Simulation summary

formula; space group; system; experimental value; method; remark; WF [eV]
MnGa; -; (110)-oriented slab, about 9 Å thick ({100} on the underlying cubic axes), with Pt for the outermost Ga; -; revPBE; -; 4.65
NiFe; P-6m2; (11-20) surface, 7.4 Å film; -; DFT-PBEsol; -; 4.34
Rh; -; (110)-oriented slab, about 8 Å thick, with Fe for the outermost Rh; -; DFT-PBEsol; -; 4.19
LuLaTe6; -; 2D sheet, under +2.4% of biaxial strain in its plane; -; rSCAN; doubtful; 5.23
HfTiGe2; Amm2; (010) surface, 7.6 Å film; -; vdW-DF2; -; 3.78
WMo2Si6 (001); C222; 19.7 Å film; -; RPBE; -; 4.27
Ti2SiGe; C2/m; (010) surface, 3.6 Å film; -; r²SCAN+SOC; -; 3.85
GdScSi2 (110); Amm2; 8.4 Å film; -; DFT-r2SCAN; -; 3.65
TaGeC2 (10-10); P63mc; 14.1 Å film; -; DFT (LDA); -; 5.00
Mg3Bi (111); Pm-3m; 7.9 Å film; -; PBE+D3(BJ); -; 3.96
AlB2 (11-20); P6/mmm; 7.5 Å film; -; rev-vdW-DF2; -; 5.03
FePd (11-20); R-3m; 8.2 Å film; -; DFT-PBE; -; 4.43
2-MnP4; P-1; (010) surface, 21.4 Å film; -; DFT-PBEsol; doubtful; 5.16
epsilon-TaN (10-10); P-62m; 7.5 Å film; TaN (phase not stated): work function = 4.3 eV (film, approximate, gate metal); DFT-PBE; -; 3.87
NbVN2 (11-20); P3m1; 9.2 Å film; -; DFT-PBEsol; -; 3.88
HfTaNbC3 (010); Imm2; 6.7 Å film; -; DFT-PBEsol; -; 3.39